Calculated properties

crystal, system, theory, bond length from Cr to the ligand's carboxyl O [Å], shortest bond length from Cr to water [Å], longest bond length from Cr to water [Å]
aqueous [Cr(C2H3O2)2(H2O)4]⁺, "octahedral, quartet, ligand bound by 2 carboxyl O; ligand, in any protonation state: acetate", B3LYP-D4/C-PCM with no outer waters, 1.952, 1.995, 2.041